Simulation summary

Q: What does r2SCAN on r2SCAN+rVV10 geometries give for a surface Si atom (bonded to 3 Si, and to N of the adsorbate; 0.2 Å below the adsorbate-free surface's top heavy atom) beside reacted SiH3(NEt2) (split into SiH3 (on Si) and C4H10N (on Si)) on unpassivated silicon (100) in the p(2×2) tilted-dimer structure (surface concentration Γ = 0.85 nm⁻²) (remark: other products may be lower)?
A: The ground-state QTAIM charge of Si is 0.98 e and the final-state Bader charge of Si, including the core-hole charge is -0.21 e.

Q: What does r²SCAN give for interstitial Ag in β-Si3N4 (P63/m) (charge -1)?
A: The Si Bader charge (one atom, 2.5 Å from the defect center) is 2.89 e, the N Bader charge (one atom, 2.5 Å from the defect center) is -2.29 e, the N Bader charge (one atom, 2.6 Å from the defect center) is -2.30 e, the Si Bader charge (one atom, 2.6 Å from the defect center) is 3.04 e, the Si Bader charge (one atom, 2.7 Å from the defect center) is 3.05 e and the N Bader charge (one atom, 2.7 Å from the defect center) is -2.29 e.

Q: What does r2SCAN on r2SCAN+rVV10 geometries give for a Si atom (in a molecule with no bond to the surface; bonded to N and 3 C) of intact adsorbed SiMe3(NEt2) on α-cristobalite SiO2(101) surface with 4.9 single silanol groups per nm² (surface concentration Γ = 0.61 nm⁻²)?
A: The ground-state QTAIM charge of Si is 2.85 e, the final-state Bader charge of Si, including the core-hole charge is 2.06 e and the Bader electrons gained by the adsorbate upon core-hole creation (overestimates the charge transfer) is 0.07.

Q: What does r2SCAN on r2SCAN+rVV10 geometries give for a surface Si atom (bonded to 4 Ni and Si, and to C of the adsorbate; 0.1 Å above the adsorbate-free surface's top heavy atom; one of 2 alike) beside intact adsorbed thiophene on bare NiSi(010), in the setting Pnma, whose b is the shortest axis (coverage 0.89 per nm²) (remark: the thin slab distorts; the surface is metastable, as it has a lower form)?
A: The ground-state QTAIM charge of Si is 0.84 e, the final-state Bader charge of Si, including the core-hole charge is -0.07 e and the range of initial-state Si 2p3/2 core-level shifts among like atoms (max − min) is 0.16 eV.

Q: What does r²SCAN give for the B–C complex (B_Si–C_i) in 4H-SiC (4H polytype, charge +1, on the Si site with 4 C at 1.88 to 1.89 Å, atom: Si with 4 C at 1.88 to 2.03 Å, 3.1 Å from the defect)?
A: The Si Bader charge q (ground state) is 2.64 e and the Bader charge difference Δq of Si (defective minus pristine crystal) is -0.09 e.